| crystal | space group | system | theory | remark | result |
|---|---|---|---|---|---|
| Ga6PtNiCo4 | I4/mmm, no. 139 | at 5 GPa | DFT (LDA) | - | DOS within ~0.4 eV of EF 0.450 states/eV per atom |
| Cu2SiSe3 | Imm2, no. 44 | - | DFT-PBEsol | - | atomic volume 20.3 Å^3/atom |
| Rb3KSe2 | P-4m2 | - | DFT-HSE06 | - | atomic volume 42.4 Å^3/atom |
| CoRhBaAs2 | I-4m2, no. 119 | - | r²SCAN+rVV10 | - | DOS within ~0.2 eV of EF 0.769 states/eV per atom |
| AlLaS2 | Pm, no. 6 | - | DFT-PBEsol | - | atomic volume 21.4 Å^3/atom |
| NiPdSr | Imma, no. 74 | - | DFT-PBEsol | - | E_f -0.31 eV/atom |
| Pd2Ni | I4/mmm | +3% uniaxial strain along [001], other dimensions held | EAM (force field) | without LO-TO splitting | highest phonon wavenumber at q = 0 (without LO–TO splitting) 211 cm⁻¹ |
| TiSnPtS6 | R3 | at 6 GPa | rVV10 | - | minimum optical phonon frequency ω_min at the Γ point (imaginary modes negative) -72.74 cm⁻¹ |
| fluorite-type Sn2Pt | - | +2% biaxial strain in the (111) plane, other dimensions held | r²SCAN+SOC | - | DOS within ~0.2 eV of EF 0.340 states/eV per atom; mean carrier speed at the Fermi energy 8.437 10⁵ m/s; total energy per atom referenced to zero strain 12.39 meV per atom; average in-plane normal stress (+ tensile, − compressive) 4.188 GPa |
| LuBa2PO6 | Fm-3m, no. 225 | - | DFT-PBEsol | - | ε(0) 20.5 |
| Sn6Si3Ge | R3m | at 1.5 GPa | PET-OMAD-S (machine-learned potential) | without LO-TO splitting | highest phonon wavenumber at q = 0 (without LO–TO splitting) 362 cm⁻¹ |
| Co2NiCu3Sn6 | R-3 | at 16 GPa | N12 | - | DOS within ~0.4 eV of EF 0.473 states/eV per atom |
| Au4SnSb | P4mm | - | DFT-HSE06 | - | DOS within ~0.4 eV of EF 0.269 states/eV per atom |
| InRh3CaGe | P-6m2, no. 187 | - | PET-OMAD-S (machine-learned potential) | - | E_f -0.51 eV/atom |
| CoPdNi2 | R3m | +1.2% biaxial strain in the (0001) plane | DFT-PBEsol | - | atomic volume 11.8 Å^3/atom |
| Ca4BaO5 | C2/m, no. 12 | - | DFT-r2SCAN | - | atomic volume 15.3 Å^3/atom |
| Rb3SbF6 | R3, no. 146 | - | DFT-r2SCAN | - | direction-averaged optical dielectric constant 2.222; n_avg (long-wavelength limit, mean over directions) 1.491; refractive index difference ne − no -0.024 |
| PtCo2Ti | P4/mmm, no. 123 | -1.5% biaxial strain in the (001) plane | LDA (VWN) | - | DOS within ~0.2 eV of EF 0.980 states/eV per atom; mean carrier speed at the Fermi energy 2.339 10⁵ m/s; spin polarization around the Fermi energy -53.78 %; largest local spin magnetic moment μ_spin 1.028 μ_B |
| Cu2CdSiSe2Te2 | C2 | - | DFT-PBEsol | - | bulk modulus 62 GPa |
| Pd2PtMg | P4/mmm, no. 123 | - | DFT-PBEsol | - | E_f -0.49 eV/atom |
| Tl3AsSe3 (thallium arsenic selenide) | R3m, no. 160 | at 0.5 GPa | DFT-HSE06 | - | ΔV/V0 -3.241 % |
| delta-Al3Pd2 | - | - | EAM (force field) | - | minimum optical phonon frequency ω_min at the Γ point (imaginary modes negative) 72.94 cm⁻¹ |
| Sn5GeSi3C3 | P31m, no. 157 | - | DFT-r2SCAN | - | E_f 0.72 eV/atom |
| Rh2LaB2C | I4/mmm, no. 139 | - | DFT-HSE06 | - | DOS within ~0.2 eV of EF 0.242 states/eV per atom |
| Al5GaP3As3 | P3m1, no. 156 | - | DFT-r2SCAN | - | lattice parameter a 3.932 Å; length of lattice vector c 19.41 Å; crystal density 3.337 g cm⁻³; average nearest-neighbor distance ⟨dNN⟩ 2.396 Å |
| ScClI2 | C2/m | - | HSE06+BSE | - | lowest direct exciton binding energy 0.837 eV; lowest optically allowed excitonic transition energy 2.438 eV |
| CrAl4 | Im-3m | - | HISS | - | calculated direct gap Eg,dir 0.322 eV |
| tetragonal yttrium orthoniobate | I41/a, no. 88 | +0.8% biaxial strain in the (001) plane | DFT-PBEsol | - | minimum optical phonon frequency ω_min at the Γ point (imaginary modes negative) 106.6 cm⁻¹; direction-averaged optical dielectric constant 4.846; n_avg (long-wavelength limit, mean over directions) 2.201; refractive index difference ne − no -0.074 |
| Sc2InAl2N5 | R-3m | at 8 GPa | PET-OMAD-S (machine-learned potential) | - | atomic volume 9.9 Å^3/atom |
| Cd4SSe2Te | Pmm2, no. 25 | - | DFT-r2SCAN | - | effective mass of electrons 0.10 m_e |
| Cd5S3Te2 | I-4m2, no. 119 | -2.25% uniaxial strain along [001], other dimensions held | DFT-HSE06 | - | calculated direct gap Eg,dir 1.426 eV; total energy per atom referenced to zero strain 2.767 meV per atom; uniaxial stress (tension positive) -1.363 GPa |
| Al2PdV | P4/mmm, no. 123 | - | RPA@r²SCAN | - | E_f -0.52 eV/atom |